## gas-phase reaction [In(NMe2)]2 → 2 In(NMe2)
a collision-limit estimate on ωB97M(2)//PBE0-D3(BJ) results
remark: not checked against measurements
log10 of an upper bound on the high-pressure rate constant in s⁻¹ (200 °C): 5.5
log10 of an upper bound on the high-pressure rate constant in s⁻¹ (300 °C): 7.7
log10 of an upper bound on the high-pressure rate constant in s⁻¹ (400 °C): 9.3

## gas-phase reaction Cu(acac)(PEt3) → Cu(acac) + PEt3, acac: acetylacetonato
a collision-limit estimate on PBE0-D3(BJ) results
remark: not checked against measurements
log10 of an upper bound on the high-pressure rate constant in s⁻¹ (200 °C): -2.6
log10 of an upper bound on the high-pressure rate constant in s⁻¹ (300 °C): 1.1
log10 of an upper bound on the high-pressure rate constant in s⁻¹ (400 °C): 3.7

## gas-phase reaction Ni(acac)2 → Ni(acac) + acac, acac: acetylacetonato
a collision-limit estimate on ωB97M-V//PBE0-D3(BJ) results
remark: not checked against measurements; spin-contaminated; a ground state's spin is unsure
log10 of an upper bound on the high-pressure rate constant in s⁻¹ (200 °C): -18.2
log10 of an upper bound on the high-pressure rate constant in s⁻¹ (300 °C): -11.2
log10 of an upper bound on the high-pressure rate constant in s⁻¹ (400 °C): -6.3

## gas-phase reaction RhCl(cod) → Rh(cod) + Cl, cod: 1,5-cyclooctadiene
a collision-limit estimate on CCSD(T)//PBE0-D3(BJ) results
remark: not checked against measurements
log10 of an upper bound on the high-pressure rate constant in s⁻¹ (200 °C): -27.4
log10 of an upper bound on the high-pressure rate constant in s⁻¹ (300 °C): -19.6
log10 of an upper bound on the high-pressure rate constant in s⁻¹ (400 °C): -14.2

## gas-phase reaction CuCl(NH3) → CuCl + NH3
a collision-limit estimate on r2SCAN-D4//PBE0-D3(BJ) results
remark: not checked against measurements
log10 of an upper bound on the high-pressure rate constant in s⁻¹ (200 °C): -3.9
log10 of an upper bound on the high-pressure rate constant in s⁻¹ (300 °C): -0.2
log10 of an upper bound on the high-pressure rate constant in s⁻¹ (400 °C): 2.3

## gas-phase reaction Cr(C6H6)2 → Cr(C6H6) + C6H6
a collision-limit estimate on CCSD(T)//PBE0-D3(BJ) results
remark: not checked against measurements
log10 of an upper bound on the high-pressure rate constant in s⁻¹ (200 °C): -14.3
log10 of an upper bound on the high-pressure rate constant in s⁻¹ (300 °C): -8.0
log10 of an upper bound on the high-pressure rate constant in s⁻¹ (400 °C): -3.6

## gas-phase reaction Al(nacnac)3 → Al(nacnac)2 + nacnac, nacnac: N,N'-dimethyl-2,4-pentanediiminato
a collision-limit estimate on r2SCAN-D4//PBE0-D3(BJ) results
remark: not checked against measurements; the program warned about an electronic state
log10 of an upper bound on the high-pressure rate constant in s⁻¹ (200 °C): -7.3
log10 of an upper bound on the high-pressure rate constant in s⁻¹ (300 °C): -2.0
log10 of an upper bound on the high-pressure rate constant in s⁻¹ (400 °C): 1.8

## gas-phase reaction CF3Cl → CF3 + Cl
a collision-limit estimate on CCSD(T)//PBE0-D3(BJ) results
remark: not checked against measurements
log10 of an upper bound on the high-pressure rate constant in s⁻¹ (200 °C): -22.0
log10 of an upper bound on the high-pressure rate constant in s⁻¹ (300 °C): -15.1
log10 of an upper bound on the high-pressure rate constant in s⁻¹ (400 °C): -10.3

## gas-phase reaction Co(CO)2(NO)(PEt3) → Co(CO)(NO)(PEt3) + CO
a collision-limit estimate on ωB97M(2)//PBE0-D3(BJ) results
remark: not checked against measurements; the functionals disagree widely; far from the other functionals
log10 of an upper bound on the high-pressure rate constant in s⁻¹ (200 °C): -14.5
log10 of an upper bound on the high-pressure rate constant in s⁻¹ (300 °C): -8.7
log10 of an upper bound on the high-pressure rate constant in s⁻¹ (400 °C): -4.6

## gas-phase reaction AsMe2(SiMe3) → AsMe2 + SiMe3
a collision-limit estimate on ωB97M-V//PBE0-D3(BJ) results
remark: not checked against measurements
log10 of an upper bound on the high-pressure rate constant in s⁻¹ (200 °C): -11.6
log10 of an upper bound on the high-pressure rate constant in s⁻¹ (300 °C): -6.3
log10 of an upper bound on the high-pressure rate constant in s⁻¹ (400 °C): -2.6

## gas-phase reaction TiF4(OMe2) → TiF4 + Me2O
a collision-limit estimate on PBE0-D3(BJ) results
remark: not checked against measurements
log10 of an upper bound on the high-pressure rate constant in s⁻¹ (200 °C): 11.5
log10 of an upper bound on the high-pressure rate constant in s⁻¹ (300 °C): 12.5

## gas-phase reaction CF2 → CF + F
a collision-limit estimate on CCSD(T)//PBE0-D3(BJ) results
remark: not checked against measurements
log10 of an upper bound on the high-pressure rate constant in s⁻¹ (200 °C): -39.6
log10 of an upper bound on the high-pressure rate constant in s⁻¹ (300 °C): -29.7
log10 of an upper bound on the high-pressure rate constant in s⁻¹ (400 °C): -22.8